r2SCAN+rVV10 predicts that a freestanding (011)-oriented ZrO₂ thin film 8 cation layers thick, cut from the ferroelectric orthorhombic Pca2_1 phase (P along c, 1 Cl⁻ added to the P+ surface and 1 H⁺ to the P− surface per 38 Å²) (remark: not checked against measurements) has a mean bond length of O bound to 2 cations (at the polarization's negative face) of 2.07 Å, a mean Bader charge of O bound to 2 cations (at the polarization's negative face) of -1.31 e, a mean bond length of O bound to 3 cations (at the polarization's negative face) of 2.13 Å, a mean Bader charge of O bound to 3 cations (at the polarization's negative face) of -1.32 e, a mean bond length of OH bound to 2 cations (at the polarization's negative face) of 2.22 Å and a mean Bader charge of OH bound to 2 cations (at the polarization's negative face) of -0.72 e. r2SCAN+rVV10 predicts that an isolated slab with 6 metal-atom layers built from bulk P21/c Hf₀.₅Zr₀.₅O₂ in the (100) orientation (ordering: alternating Hf/Zr planes, surface substitution: O → NH, 1 per face per cell, cell area: 27 Å²) (remark: not checked against measurements) has a mean bond length of O bound to 2 cations (at the surface) of 1.99 Å, a mean Bader charge of O bound to 2 cations (at the surface) of -1.24 e, a mean bond length of O bound to 4 cations (at the surface) of 2.23 Å, a mean Bader charge of O bound to 4 cations (at the surface) of -1.38 e, a mean bond length of OH bound to 2 cations (at the surface) of 2.15 Å and a mean Bader charge of OH bound to 2 cations (at the surface) of -0.69 e. r2SCAN+rVV10 predicts that a substrate-free HfO₂ film 6 cation layers thick, cut parallel to the (001) plane of the tetragonal P42/nmc crystal (indices referred to a 3.6 × 3.6 × 5.2 Å cell, 1 O adsorbed as peroxide per 25 Å² surface cell on each side) (remark: not checked against measurements; it may have no barrier to the lower form; only metastable) has a mean bond length of O bound to 2 cations (at the face with the lower vacuum level) of 2.01 Å, a mean Bader charge of O bound to 2 cations (at the face with the lower vacuum level) of -1.23 e, a mean bond length of O bound to 4 cations (at the face with the lower vacuum level) of 2.22 Å, a mean Bader charge of O bound to 4 cations (at the face with the lower vacuum level) of -1.32 e, a mean bond length of peroxide O bound to 2 cations (at the face with the lower vacuum level) of 2.19 Å and a mean Bader charge of peroxide O bound to 2 cations (at the face with the lower vacuum level) of -0.69 e.